Q: What does hybrid DFT (HSE06) give for the (10-11) facet of Cu2Sb3 in R-3c (14.0 Å thick film)?
A: The electronic density of states near the Fermi level (within about 0.2 eV) is 0.340 states/eV per atom.

Q: What does BEEF-vdW give for the (11-20) facet of RuAgCu2 in P3m1 (5.3 Å thick film)?
A: The electronic density of states near the Fermi level (within about 0.2 eV) is 0.774 states/eV per atom and the maximum site-projected spin moment is 0.000 Bohr magnetons.

Task: estimate the optB88-vdW result for the (101) surface of Ta2Ru3Al in P4/mmm (11.8 Å film).
Answer: electronic density of states near the Fermi level (within about 0.2 eV) 0.601 states/eV per atom

Q: What does r2SCAN+SOC give for the (101) facet of YSc2Pd3 in P4/mmm (9.4 Å thick film)?
A: The electronic density of states near the Fermi level (within about 0.2 eV) is 0.625 states/eV per atom.